First-principles data

Na3PaO4 [I4/mmm, No. 139], (101)-oriented surface | r²SCAN | surface energy: 0.85 J/m2
Zn2Ge2AsP3 [C2, No. 5], temperature: 300, mass of: As, mass: 31.0 | Boltzmann equation in r2SCAN, with As's mass set to 31 | mean lattice thermal conductivity at 300 K by the Boltzmann equation in r2SCAN, with one element's mass changed: 37.21 W/(m K) | lattice thermal conductivity in its best direction at 300 K by the Boltzmann equation in r2SCAN, with one element's mass changed: 39.22 W/(m K) | lattice thermal conductivity in its worst direction at 300 K by the Boltzmann equation in r2SCAN, with one element's mass changed: 34.58 W/(m K) | ratio of the best direction's lattice thermal conductivity to the worst's at 300 K by the Boltzmann equation in r2SCAN, with one element's mass changed: 1.13 | mean lattice thermal conductivity with one isotope of each element at 300 K by the Boltzmann equation in r2SCAN, with one element's mass changed: 40.37 W/(m K) | mean width of the phonons, as a share of their frequency, at 300 K by the Boltzmann equation in r2SCAN, with one element's mass changed: 0.70 %
Ga7AlP8 [F-43m] | r²SCAN | volume: 20.3 Å³/atom
InAsSe [Pbam, No. 55], temperature: 300 | r2SCAN+rVV10 | lattice thermal conductivity in its best direction at 300 K by the Boltzmann equation in r2SCAN: 10.75 W/(m K) | mean lattice thermal conductivity with one isotope of each element at 300 K by the Boltzmann equation in r2SCAN: 4.40 W/(m K) | share of the heat-carrying phonons' scattering that is by four-phonon collisions at 300 K by the Boltzmann equation in r2SCAN: 10.5 % | free path beyond which half of the heat is carried at 300 K by the Boltzmann equation in r2SCAN: 38.4 nm | lattice thermal conductivity along a at 300 K by the Boltzmann equation in r2SCAN: 0.82 W/(m K) | lattice thermal conductivity along b at 300 K by the Boltzmann equation in r2SCAN: 1.44 W/(m K)